Computed values

We ran r²SCAN+rVV10 on the reaction Zn-O + HCl → Zn-Cl + H-O of one molecule with one Zn-O bond in non-crystalline InGaZnO4 (at one 1.97 Å bond picked for a low product, with the attacked Zn bonded to 4 O, and the leaving O to 2 Zn and 2 In at angles of 84°, 113° and 166° to the bond, in the product) (remark: a learned potential made the glass; other bonds change too; the molecule falls apart with no barrier; the attacked bond doesn't fully break) and found that its distance from the attacked Zn to the leaving O is 2.11 Å, its distance from the attacked Zn to the molecule's Cl is 2.68 Å, its distance from the molecule's Cl to the transferred H is 2.91 Å and its distance from the leaving O to the transferred H is 1.00 Å.